First-principles data

Crystal & Symmetry & Case & Method & Energy of cleavage [J m⁻²] \\
\hline
Si2Se & Cmcm & freestanding sheet, 3-layer stack & rVV10 & 0.4 \\
InSeF & C2/m & freestanding sheet, 1 layer thick & PET-MAD-S 1.6+D3(BJ) (machine-learned potential) & 0.3 \\
Co3NiO8 & R-3m & freestanding sheet, 2-layer stack & r2SCAN+rVV10 & 0.4 \\
MoTe2 & P-6m2 & sheet, 1 layer & r2SCAN+rVV10 & 0.3 \\
OsTlOCl4 & C2/m & sheet, 1 layer & DFT (LDA) & 0.3 \\
WMo2Se3Te3 & Cm & freestanding sheet, 1 layer thick & r2SCAN+D3(BJ) & 0.4 \\
Sb2OSSe & C2/m & freestanding sheet, 1 layer thick & rVV10 & 0.5 \\
ScSiTe3 & P-31m & sheet, 2 layers & PET-OMat-S+D3(BJ) (machine-learned potential) & 0.4 \\